formula & case & functional & remark & ¹¹⁵In quadrupolar coupling constant C_Q [MHz] \\
\hline
amorphous InGaZnO$_4$ with a low mass density of 5.24 g cm⁻³ & In atom (bonded to 4 O and 1 H; to 5 O without the defect; 1.86 Å from the defect) at an O vacancy holding one H (charge +1; as H on metal; the missing O was bonded to 1 In and 2 Zn; nearest metals Zn at 1.8 Å, In at 2.2 Å, Zn at 2.9 Å, Ga at 3.1 Å and Ga at 3.2 Å) & HSE06 on r2SCAN geometries & such values missed their lab check, which had only other elements; a learned potential made the glass & 344 \\